As2GeO8Sr (space group C2/m) / HSE06 hybrid DFT (remark: without LO-TO splitting) / maximum zone-center phonon frequency (no LO-TO splitting) 964 cm^-1
BaIn2La (space group P4/mmm) / WC / density of states within about 0.2 eV of the Fermi energy 0.734 states/eV per atom / average electron speed at the Fermi level 3.974 10⁵ m/s
Nb2Ti (space group Fd-3m) / HSE06 hybrid DFT / density of states within about 0.2 eV of the Fermi energy 1.725 states/eV per atom
CdGa4P4Se (space group R3m) / HISS / conduction-band effective mass 0.31 m0
MgCdHg3S5 (space group R3m) / r2SCAN meta-GGA / reciprocal of the direction-averaged inverse hole effective mass 0.214 m0
BiIn6SbTe4 (space group C2/m) / AM05 (remark: doubtful: it includes the strain energy of another functional's geometry) / formation energy from the elements -0.18 eV atom⁻¹
Zr2CS (space group R3m) / PET-OMat-S (machine-learned potential) / modulus of rigidity (Hill average) 112.9 GPa / VRH Young's modulus 275.1 GPa / elastic stiffness constant C11 299.0 GPa / elastic stiffness constant C12 78.88 GPa / elastic stiffness constant C13 107.7 GPa / elastic stiffness constant C33 279.8 GPa
CdHgSe3Zn (space group Pmm2) / PET-OMat-S (machine-learned potential) / modulus of rigidity (Hill average) 18.19 GPa / VRH Young's modulus 48.23 GPa / polycrystalline Poisson's ratio ν (Hill average) 0.326 / longitudinal sound speed in the polycrystalline material 3.401 km/s / transverse acoustic velocity vT in polycrystalline form 1.727 km/s / elastic-constant Debye temperature TD 189.9 K